Simulation summary

1. rhombohedral AlCr₂O₆Y (R3): GGA-PBEsol Voigt–Reuss–Hill shear modulus 91.06 GPa, Young's modulus E in the Hill approximation 237.5 GPa, elastic stiffness coefficient c11 342.4 GPa, elastic stiffness coefficient c12 172.0 GPa, elastic stiffness coefficient c13 138.1 GPa, elastic stiffness coefficient c33 264.5 GPa